First-principles data

HSE06 hybrid DFT predicts that a Li–In defect pair (LiGa–InGa) in Ga1 N1 (charge 0, spin 1, about C1 symmetry, nucleus: N with 3 Ga at 1.94 to 1.96 Å and 1 Li at 2.26 Å, with the most spin) has an integrated p spin density inside the atomic PAW sphere of 0.499 electrons.
HSE06 hybrid DFT predicts that a Mg–Ga defect pair (MgIn–GaIn) in bixbyite In₂O₃ (charge 0, spin 1/2, on the In site with 6 O at a mean 2.18 Å and the In site with 6 O at a mean 2.19 Å, about C1 symmetry, nucleus: O with 1 Mg at 2.09 Å and 3 In at 2.18 to 2.29 Å, 2.58 Å from the atom with the most spin) (remark: a lower, rearranged state exists) has an integrated p spin density inside the atomic PAW sphere of 0.128 electrons.
HSE06 hybrid DFT predicts that a Si–B defect pair (SiHf–BSi) in Hf1 O4 Si1 (#141) (charge -2, spin 1/2, about Cs symmetry, nucleus: O with 1 Si at 1.60 Å and 1 Hf at 2.17 Å, 2.28 Å from the atom with the most spin) has an integrated p spin density inside the atomic PAW sphere of 0.040 electrons.
HSE06 hybrid DFT predicts that Ni on the Zr site (NiZr) in baddeleyite (ZrO₂) (charge -2, spin 1, about C1 symmetry, nucleus: O with 3 Zr at 2.11 to 2.22 Å and 1 Ni at 2.31 Å, 2.31 Å from the atom with the most spin) has an integrated p spin density inside the atomic PAW sphere of 0.017 electrons.
HSE06 hybrid DFT predicts that a N–Y defect pair (Nᵢ–Y(Al)) in Al1 N1 (charge +2, spin 1/2, about C1 symmetry, nucleus: N with 1 N at 1.19 Å, 1 Al at 1.88 Å and 1 Y at 2.35 Å, part of the defect and with the most spin) has an integrated p spin density inside the atomic PAW sphere of 0.365 electrons.
HSE06 hybrid DFT gives a Cl–C defect pair (ClO–CAl) in alpha-Al₂O₃ (#167) (charge +1, spin 1/2, about C1 symmetry, nucleus: O with 1 C at 1.40 Å and 3 Al at 1.95 to 2.18 Å, 1.4 Å from the atom with the most spin) an integrated p spin density inside the atomic PAW sphere of 0.027 electrons.
HSE06 hybrid DFT gives a Cu–Mg defect pair (Cuᵢ–Mg(Si)) in alpha-quartz SiO₂ (charge +2, spin 3/2, about C1 symmetry, nucleus: O with 1 Si at 1.68 Å and 1 Mg at 1.95 Å, with the most spin) an integrated p spin density inside the atomic PAW sphere of 0.679 electrons.
HSE06 hybrid DFT predicts that a Si–Be defect pair (SiGa–BeGa) in β-Ga₂O₃ (#12) (charge +1, spin 1/2, on the Ga site with 4 O at a mean 1.84 Å and the Ga site with 4 O at a mean 1.84 Å, about Cs symmetry, nucleus: O with 1 Be at 2.04 Å and 2 Ga at 2.06 Å, with the most spin) has an integrated p spin density inside the atomic PAW sphere of 0.726 electrons.
HSE06 hybrid DFT predicts that a vacancy–Si defect pair (VGe–SiGe) in rutile GeO₂ (charge -2, spin 1, about C1 symmetry, nucleus: O with 3 Ge at 1.86 to 1.93 Å, 2.56 Å from the atom with the most spin) has an integrated p spin density inside the atomic PAW sphere of 0.020 electrons.
HSE06 hybrid DFT gives Co on the Y site (CoY) in cubic Y₂O₃ (charge -2, spin 1, on the Y site with 6 O at a mean 2.28 Å, about C1 symmetry, nucleus: O with 4 Y at 2.24 to 2.30 Å, 3.74 Å from the atom with the most spin) an integrated p spin density inside the atomic PAW sphere of -0.006 electrons.
HSE06 hybrid DFT predicts that Te on the O site (TeO) in O1 Zn1 (charge +1, spin 1/2, about C1 symmetry, nucleus: O with 4 Zn at 1.94 to 2.00 Å, 3.37 Å from the atom with the most spin) has an integrated p spin density inside the atomic PAW sphere of 0.049 electrons.
HSE06 hybrid DFT gives Sc on Hf's site in HfZrO4 (Pc) (polar orthorhombic phase, Hf and Zr in alternate (001) planes, charge +1, spin 1, about C1 symmetry, nucleus: O with 1 Hf at 2.03 Å, 1 Sc at 2.14 Å and 1 Zr at 2.15 Å, 2.65 Å from the atom with the most spin) (remark: a lower, rearranged state exists) an integrated p spin density inside the atomic PAW sphere of 0.065 electrons.
HSE06 hybrid DFT gives Na on Sr's site next to Sc on Ti's site in tetragonal SrTiO3 (I4/mcm) (charge -1, spin 1/2, about C1 symmetry, nucleus: O with 1 Ti at 1.88 Å, 1 Sc at 2.06 Å, 1 Na at 2.70 Å and 2 Sr at 2.70 to 2.87 Å, 2.53 Å from the atom with the most spin) (remark: this charge is never the stable one; some of the distortion may be the host's own) an integrated p spin density inside the atomic PAW sphere of 0.125 electrons.
HSE06 hybrid DFT predicts that a W–La defect pair (WHf–LaHf) in monoclinic HfO₂ (#14) (charge -1, spin 1, about C1 symmetry, nucleus: O with 2 Hf at 2.05 to 2.09 Å and 1 W at 2.08 Å, 2.08 Å from the atom with the most spin) has an integrated p spin density inside the atomic PAW sphere of 0.021 electrons.
HSE06 hybrid DFT gives an O–B defect pair (ON–BN) in hexagonal BN (at the measured lattice, charge 0, spin 1/2, about C1 symmetry, nucleus: N with 3 B at 1.44 to 1.45 Å, 3.27 Å from the atom with the most spin, the lower in isotropic coupling's size of 2 such) an integrated p spin density inside the atomic PAW sphere of 0.008 electrons.